Computed values

AlAs₂Ga₃Sb₂ (Cm, no. 8), (010) surface plane, film 10.5 angstroms in thickness / sX-LDA / E_vac − E_VBM: 5.24 eV
CaPt3P (I4mm), neutral Ca interstitial, 25-atom cell / HSE06 / electronic density of states near the Fermi level (within about 0.4 eV): 0.284 states/eV per atom
TiSnSe4 (P2/c), sheet, 1 layer / HSE06+D3 / cleavage energy: 0.24 J m⁻²
Ag₃Au₂Cu₂ (Cmmm, no. 65), (100) surface plane, film 10.2 angstroms in thickness / r2SCAN / vacuum work function: 4.44 eV
BaPt4Si4 (I4/m), (100) surface, 4.2 Å film / HSE06 (remark: doubtful: it includes the strain energy of another functional's geometry) / surface energy per unit area: 1.23 J m⁻²
As₃CoMn₃Ru₂ (Amm2, no. 38), (010) surface plane, film 11.0 angstroms in thickness / PBEsol / calculated E_gap: 0.00 eV
CrFe₃Ta₄ (P4/mmm, no. 123), neutral Ta vacancy (VTa) (next to 8 Fe), calculated in a cell of 32 atoms / PBEsol+DMFT / largest screened d-shell local moment in the paramagnetic phase: 0.650 Bohr magnetons / largest unscreened (instantaneous) d-shell local moment: 1.843 Bohr magnetons
HfNbO₈Ti₂ (C222, no. 21), neutral O vacancy (VO) (next to 1 Hf and 2 Ti), calculated in a cell of 36 atoms / PBEsol / electronic density of states near the Fermi level (within about 0.4 eV): 0.544 states/eV per atom / electron spin polarization in an energy window around EF: 7.50 % / total magnetization of the cell: 0.536 Bohr magnetons / largest atomic spin magnetic moment: 0.090 Bohr magnetons
Ca₂InZn₂ (P4/mbm, no. 127), Al atom occupying an In lattice site (AlIn), on 1 of 6 sublattice sites / r2SCAN / a-axis lattice constant: 7.619 Å / c-axis length: 4.154 Å / mean dopant–neighbour distance over the 4 closest atoms: 2.997 Å / volumetric strain based on volume per atom: -0.782 %
Hf₂S₈SnTi (P3m1, no. 156), neutral H interstitial (Hᵢ), relative to the pure elements, supercell of 36 atoms / HSE06+D3(BJ) (remark: doubtful: it includes the strain energy of another functional's geometry) / defect formation energy: 1.00 eV
BaPbZn (P6₃/mmc, no. 194) / PBEsol / calculated HOMO-LUMO energy gap ΔEHL: 0.000 eV
Fe₃MnNi₃Pt (Imm2, no. 44), (100) surface plane, film 8.9 angstroms in thickness / HSE06 / vacuum work function: 4.26 eV
Al₂Pd (Fm-3m, no. 225), Mn atom occupying an Al lattice site (MnAl), on 1 of 32 sublattice sites / r2SCAN (remark: doubtful) / electronic density of states near the Fermi level (within about 0.4 eV): 0.348 states/eV per atom
Co3Ni2 (R-3m), (11-20) surface, 7.3 Å film / r2SCAN / total magnetic moment per atom: 1.42 Bohr magnetons per atom
Al₄AsGa₈PSb₁₀ (Cm, no. 8) / PET-OMAD-S (machine-learned potential) / polycrystalline longitudinal elastic wave velocity vl: 4.221 km s⁻¹ / transverse sound velocity vt of the polycrystalline aggregate: 2.364 km s⁻¹ / θD^el: 259.6 K
BaKSb (F-43m, no. 216), (110) surface plane, film 14.4 angstroms in thickness / LAK / calculated lowest direct bandgap: 1.107 eV
Y2PdGa (P4/mmm), (110) surface, 9.9 Å film / HISS (remark: doubtful: it includes the strain energy of another functional's geometry) / surface energy per unit area: 1.12 J m⁻²
OSn₂Ti₆ (P-3m1, no. 164) / SevenNet-l3i5 (machine-learned potential) / mean atomic volume: 16.2 A^3/atom
AlCuIrNi (F-43m, no. 216) / r2SCAN / ΔHf: -0.41 eV/atom
AsSb₃Sc₄ (Cmmm, no. 65) / PBEsol / electronic density of states near the Fermi level (within about 0.4 eV): 0.215 states/eV per atom
AsIPb₂ (R3m, no. 160), P atom occupying an As lattice site (PAs), on 1 of 7 sublattice sites / HSE06 / electronic density of states near the Fermi level (within about 0.4 eV): 0.055 states/eV per atom
Al₆CaPt₄ (P-6m2, no. 187), neutral antisite Al on the Pt sublattice (AlPt) (10-fold site), calculated in a cell of 66 atoms / PBEsol / electronic density of states near the Fermi level (within about 0.4 eV): 0.365 states/eV per atom
F₆PbZn (R-3, no. 148) / HSE06 / calculated E_gap: 3.96 eV
Al₂In₂PSb₃ (Cm, no. 8), (010) surface plane, film 4.4 angstroms in thickness / BEEF-vdW (remark: doubtful: it includes the strain energy of another functional's geometry) / surface energy per unit area: 0.42 J m⁻²
Au₂Pt₃ (P-3m1, no. 164), Cd atom occupying an Au lattice site (CdAu), on 1 of 14 sublattice sites / PBEsol / substitution energy: -1.00 eV
PdSe (palladium monoselenide) (R3m, no. 160), (11-20) surface plane, film 5.3 angstroms in thickness / rMS-RPBEl / electronic density of states near the Fermi level (within about 0.2 eV): 0.564 states/eV per atom
KAlTi2O6 (C2/c) / vdW-DF3-opt2 / calculated E_gap: 3.48 eV
C₃Hf₂Ta₂ (C2/m, no. 12) / r2SCAN+SOC / electronic density of states near the Fermi level (within about 0.2 eV): 0.282 states/eV per atom
Al₆AuHf₂Ni₂Pt₃Zr₄ (Cm, no. 8) / HSE06 (remark: doubtful: the cell and its end members may not have kept one structure) / energy of mixing ΔE_mix (reference states: HfZr₂Pt₂NiAl₃ and HfZr₂Au₂NiAl₃, both in space group Amm2): 4.501 meV atom⁻¹
Be₄FeSi (F-43m, no. 216), Mn atom occupying a Fe lattice site (MnFe), on 1 of 8 sublattice sites / LDA / substitution energy: 0.76 eV
Ag₂GeS₃ (Imm2, no. 44), (100) surface plane, film 7.6 angstroms in thickness / HSE06 / mean nearest-neighbor separation: 2.275 Å / film thickness (nucleus to nucleus): 6.482 Å / separation of the closest pair of atoms: 2.119 Å
PbYbZn (P6₃mc, no. 186), (10-10) surface plane, film 8.1 angstroms in thickness / HSE06 / vacuum work function: 4.08 eV